Simulation summary

uncovered (100) face of Si0.5Ge0.5, reconstructed into asymmetric dimers with primitive (2×2) periodicity, F atom (bonded to Si of the surface; one of 2 alike) of reacted F2 (split into 2 × F (on Si)), adsorbate coverage of 0.82 per nm² / r2SCAN ΔSCF on r2SCAN+rVV10 geometries (remark: one random arrangement of the alloy; other products may be lower) / F 1s BE (vs. E_vac of the adsorbate-free surface, one-point calibration to experiment): 690.08 eV
bare Pd(111), F atom (bonded to 3 Pd of the surface) of reacted NF3 (split into F2N (on Pd) and F (on Pd)), coverage 0.95 per nm² / RPBE ΔSCF on r2SCAN+rVV10 geometries (remark: its lab check passed, but had no case like this; other products may be lower) / F 1s BE (vs. EF, one-point calibration to experiment): 682.06 eV
AlN(0001) slab with three F adatoms per four first-layer Al atoms, surface F atom (bonded to Al; 0.1 Å below the adsorbate-free surface's top heavy atom; F-Al 1.67 Å) beside intact adsorbed HCl, adsorbate coverage of 1.00 per nm² / PBEsol ΔSCF on r2SCAN+rVV10 geometries (remark: its lab check passed, but had no case like this; the slab has an unscreened polarization field; the slab's own field lowers the top's lines by roughly 0.55 eV against the substrate's; at best metastable, as a reacted form is lower; a bond of the surface opens) / F 1s BE (vs. E_vac of the adsorbate-free surface, one-point calibration to experiment): 690.38 eV
amorphous HfO2 with 6.7 F atoms/nm², surface F atom (bonded to Hf, and to Ta of the adsorbate; 2.0 Å below the adsorbate-free surface's top heavy atom) beside intact adsorbed TaCl5, adsorbate coverage of 0.84 per nm² / HSE06 ΔSCF on r2SCAN+rVV10 geometries (remark: its lab check passed, but had no case like this; one small patch, and a learned potential made the glass; the surface is metastable, as it has a lower form) / F 1s BE (vs. E_vac of the adsorbate-free surface, one-point calibration to experiment): 691.96 eV
NH2/H-terminated Si(100)-(2×1) (one of each per dimer, all NH2 on the same side of the dimer row), F atom (in CHF2; bonded to C; accepting an H bond from N; one of 2 alike) of reacted CF2 (turned into CHF2 (with H from the slab, on N)), adsorbate coverage of 0.85 per nm² / HSE06 ΔSCF on r2SCAN+rVV10 geometries (remark: other products may be lower) / F 1s BE (vs. E_vac of the adsorbate-free surface, one-point calibration to experiment): 691.03 eV
bare, unpassivated (001) surface of the C54 polymorph of TiSi2, F atom (bonded to C, and to Ti of the surface) of intact adsorbed CH3F, adsorbate coverage of 0.64 per nm² / PBEsol ΔSCF on r2SCAN+rVV10 geometries (remark: its lab check passed, but had no case like this; the thin slab distorts; the surface is metastable, as it has a lower form) / F 1s BE (vs. EF, one-point calibration to experiment): 687.65 eV
fluorine-terminated (101) surface of α-cristobalite SiO2 with 4.9 F atoms/nm², surface F atom (bonded to Si, and to Zr of the adsorbate; 0.5 Å below the adsorbate-free surface's top heavy atom) beside intact adsorbed Zr(NMe2)4, adsorbate coverage of 0.61 per nm² / HSE06 ΔSCF on r2SCAN+rVV10 geometries (remark: its lab check passed, but had no case like this; at best metastable, as a reacted form is lower) / F 1s BE (vs. E_vac of the adsorbate-free surface, one-point calibration to experiment): 691.51 eV
hydroxylated β-Ga2O3(010) surface with 5.8 terminal and 5.8 bridging OH groups per nm², F atom (in C2F3O2; bonded to C; one of 3 alike) of the adsorbed product of the step OH* + CF3COOH → O2CCF3* + H2O, adsorbate coverage of 0.73 per nm² / r2SCAN ΔSCF on r2SCAN+rVV10 geometries (remark: its lab check passed, but had no case like this; the product may have lower forms) / F 1s BE (vs. E_vac of the adsorbate-free surface, one-point calibration to experiment): 693.35 eV
OH/H-terminated Ge(100)-(2×1) (one of each per dimer, all OH on the same side of the dimer row), F atom (in F5W; bonded to W) of the adsorbed product of the step O-H* + WF6 → O-WF5* + HF, adsorbate coverage of 0.78 per nm² / HSE06 ΔSCF on r2SCAN+rVV10 geometries (remark: its lab check passed, but had no case like this; the product may have lower forms; less sure, as electrons probably drifted into a level that the hole pulls down) / F 1s BE (vs. E_vac of the adsorbate-free surface, one-point calibration to experiment): 689.63 eV
H_fcc/Ru(0001) at θ_H = 1, F atom (bonded to C; one of 2 alike) of intact adsorbed CF2, adsorbate coverage of 0.99 per nm² / RPBE ΔSCF on r2SCAN+rVV10 geometries (remark: its lab check passed, but had no case like this; at best metastable, as a reacted form is lower; a bond of the surface opens) / F 1s BE (vs. EF, one-point calibration to experiment): 685.75 eV
Ir(111)-(2×2) with 0.25 ML of O in fcc sites, F atom (bonded to C; one of 2 alike) of intact adsorbed CF3, adsorbate coverage of 0.98 per nm² / PBEsol ΔSCF on r2SCAN+rVV10 geometries (remark: its lab check passed, but had no case like this; a bond of the surface opens) / F 1s BE (vs. EF, one-point calibration to experiment): 686.69 eV
amorphous Al2O3 with 7.2 F atoms/nm², surface F atom (bonded to 2 Al; level with the adsorbate-free surface's top heavy atom) beside reacted SiHCl3 (split into Cl2HSi (on O) and Cl (on Al)), adsorbate coverage of 0.90 per nm² / PBEsol ΔSCF on r2SCAN+rVV10 geometries (remark: its lab check passed, but had no case like this; one small patch, and a learned potential made the glass; the surface is metastable, as it has a lower form; other products may be lower) / F 1s BE (vs. E_vac of the adsorbate-free surface, one-point calibration to experiment): 692.47 eV
bare CoSi2(111), ending in a Si-Co-Si trilayer, F atom (bonded to Ta; one of 3 alike) of intact adsorbed TaF5, coverage 0.91 per nm² / RPBE ΔSCF on r2SCAN+rVV10 geometries (remark: its lab check passed, but had no case like this; partly dissociated, with a bond stretched by over 18%) / F 1s BE (vs. EF, one-point calibration to experiment): 684.92 eV
H-terminated 4H-SiC(0001) (one H per surface Si), F atom (bonded to Si of the surface; one of 2 alike) of reacted ClF3 (split into ClF (with no bond to the surface) and 2 × F (on Si)), adsorbate coverage of 1.02 per nm² / HSE06 ΔSCF on r2SCAN+rVV10 geometries (remark: other products may be lower) / F 1s BE (vs. E_vac of the adsorbate-free surface, one-point calibration to experiment): 690.69 eV
amorphous Si2N2O surface bearing 1.7 NH2, 3.4 OH and 3.4 NH nm⁻², F atom (in CF2; bonded to C; one of 2 alike) of reacted CF2 (inserted into a surface Si-N bond), adsorbate coverage of 0.85 per nm² / PBEsol ΔSCF on r2SCAN+rVV10 geometries (remark: its lab check passed, but had no case like this; one small patch, and a learned potential made the glass; the surface is metastable, as it has a lower form; other products may be lower) / F 1s BE (vs. E_vac of the adsorbate-free surface, one-point calibration to experiment): 691.10 eV
hydroxylated (-111) surface of monoclinic ZrO2 with 4.5 bridging OH groups per nm², F atom (bonded to Xe) of intact adsorbed XeF2, adsorbate coverage of 0.75 per nm² / PBEsol ΔSCF on r2SCAN+rVV10 geometries (remark: its lab check passed, but had no case like this; at best metastable, as a reacted form is lower; less sure, as electrons probably drifted into a level that the hole pulls down) / F 1s BE (vs. E_vac of the adsorbate-free surface, one-point calibration to experiment): 689.83 eV